First-principles data

crystal & system & functional & remark & result \\
\hline
amorphous indium zinc oxide with an atomic In:Zn ratio of 1:3 & Zn atom (bonded to 4 O; 3.76 Å from the defect) at interstitial H (charge +1; as a hydroxyl; nearest metals Zn at 2.4 Å, Zn at 2.4 Å, Zn at 2.4 Å, In at 2.5 Å and In at 2.7 Å) & r²SCAN & such values missed their lab check; a learned potential made the glass & quadrupole coupling C_Q of ⁶⁷Zn -17.5 MHz; field-gradient asymmetry η 0.46 \\
non-crystalline In–Ga–Zn oxide with [In]:[Ga]:[Zn] = 2:1:3 & In atom (neighbours O at 2.10, 2.14, 2.17, 2.21, 2.29 and 2.51 Å; nearest metal Zn at 2.90 Å; 2.34 Å from the defect) at interstitial H (charge +1; as a hydroxyl; nearest metals Zn at 2.3 Å, In at 2.3 Å, Zn at 2.4 Å, Ga at 2.7 Å and Zn at 3.0 Å) & r²SCAN & such values missed their lab check, which had only other elements; a learned potential made the glass & quadrupole coupling C_Q of ¹¹⁵In -260 MHz; field-gradient asymmetry η 0.19 \\
Gd-doped tetragonal (P42/nmc) Hf$_{0.5}$Zr$_{0.5}$O$_2$ with Gd on 6.25% of cation sites and compensating vacancies on 1.56% of O sites & polar-phase (001) in-plane lattice, ε$_∥$ = -3%, this phase in its lowest-energy epitaxial orientation, single quasirandom Hf$_{15}$Zr$_{15}$Gd$_2$O$_{63}$ supercell & r2SCAN+rVV10 & this method missed its lab check & mean static permittivity (at fixed strain) 40.6; static permittivity normal to the film (at fixed strain, with its fourfold axis along the film's normal) 20.4; lowest principal static permittivity (at fixed strain) 20.4; middle principal static permittivity (at fixed strain) 47.9; highest principal static permittivity (at fixed strain) 53.5 \\
CH$_3$CH$_2$CH$_2$CH(ads) → CH$_3$CH$_2$CH$_2$C(ads) + H(ads) on HfSi(210) (Si termination, b < c < a setting) & - & harmonic transition-state theory on rev-vdW-DF2 & this method missed its lab check on barriers & log10 of the forward rate constant in s⁻¹ (200 °C) 3.0; log10 of the forward rate constant in s⁻¹ (300 °C) 4.9; log10 of the forward rate constant in s⁻¹ (400 °C) 6.1; log10 of the backward rate constant in s⁻¹ (300 °C, per site at unit coverages) 7.1 \\